ordered MgHf0.5Zr0.5N2 (P2/m) (+2% biaxial strain in the (001) plane) was studied in r2SCANh, where its computed energy band gap equals 2.05 eV. Within hybrid DFT (HSE06), Ir1 Mg1 Sc2 (P4/mmm) (+1% biaxial strain in the (110) plane) is found to have an electronic density of states near the Fermi level (within about 0.2 eV) of 0.327 states/eV per atom and a mean Fermi velocity ⟨v_F⟩ of 6.991 10⁵ m/s. C6H8N2O2 (P2_1/c) (-1.2% biaxial strain in the (001) plane) was studied in HSE06+D3(BJ), where its computed minimum direct energy gap equals 3.364 eV, its harmonic average of the effective mass of holes over crystal directions equals 2.872 mₑ, its strain energy equals 0.211 meV per atom and its average in-plane stress (σ_xx + σ_yy)/2 (tensile > 0) equals -0.238 GPa. Co2 Mn1 Ti8 W1 (C2/m) was studied in DFT (PBEsol), where its electronic density of states near the Fermi level (within about 0.4 eV) equals 1.307 states/eV per atom. Within SevenNet-0 (machine-learned potential), Ag2UF6 (P-62m) (remark: without LO-TO splitting) is found to have a maximum zone-center phonon frequency (no LO-TO splitting) of 382 cm-1. Fe3 Rh5 (P4/mmm) was studied in DFT (PBEsol), where its D_calc equals 11.21 g/cm^3, its average distance from each atom to its closest neighbor equals 2.560 Å, its unit-cell parameter a equals 2.649 Å, its unit cell dimension c equals 14.40 Å and its mean bond length between the Fe site and its 12 nearest neighbours equals 2.593 Å. Nb1 Se1 Te3 W1 (P3m1) was studied in r2SCAN+rVV10, where its unit-cell parameter a equals 3.541 Å, its unit cell dimension c equals 27.81 Å, its D_calc equals 8.122 g/cm^3, its average distance from each atom to its closest neighbor equals 2.718 Å, its minimum first-shell distance around W equals 2.591 Å and its largest W–ligand distance in the first coordination shell equals 2.726 Å. Ru1 V5 (P4/mmm) was studied in DFT (r2SCAN), where its D_calc equals 7.445 g/cm^3, its average distance from each atom to its closest neighbor equals 2.577 Å, its unit-cell parameter a equals 2.973 Å, its unit cell dimension c equals 8.980 Å and its mean first-shell distance ⟨R⟩ for the V site equals 2.671 Å.